DFT results

When Sn1 Te4 Zr1 (Cmc2_1) (uniaxial strain ∥ [010]: +1.5%) is calculated with rev-vdW-DF2, the energy relative to the unstrained cell is 0.467 meV/atom and the uniaxial stress, positive in tension is 0.324 GPa.
When C2 Mo1 Nb1 (P-6m2) is calculated with GGA-PBEsol (remark: without LO-TO splitting), the highest zone-center phonon is 714 cm-1.
We ran DD-RSH-CAM on Cl6 Li2 Rb1 Sb1 (R-3) and found that its calculated smallest direct gap is 5.540 eV.
When Al1 Au1 Ba1 H6 (F-43m) is calculated with PET-MAD-S 1.6 (machine-learned potential), the formation energy is -0.15 eV/atom.
When vacancy-ordered double perovskite Cs2PtCl6 (Fm-3m) (+0.8% uniaxial strain along [110]) is calculated with GGA-PBEsol, the density is 4.204 g/cm³, the mean distance to the nearest neighbour is 2.608 Å, the shortest distance from Pt to its first shell of neighbours is 2.323 Å, the longest distance from Pt to its first shell of neighbours is 2.323 Å and the mean transverse strain is -0.199 %. Measurements on unstrained Cs2PtCl6 (Fm-3m) find a density of 4.197 g/cm³.
When Sc3RuIr2Al3 (P-62m) is calculated with GGA-PBEsol, the volume is 16.4 Å³/atom.
We ran r²SCAN on BaSr4O5 (C2/m) (remark: doubtful) and found that its hole mass (harmonic mean over directions) is 1.487 m_e.
When As1 Bi1 O2 Sr2 Te3 (Cm) (fixed Sr2BiSbO2Te3 cell) is calculated with r²SCAN+rVV10, the hole mass (harmonic mean over directions) is 0.259 m_e.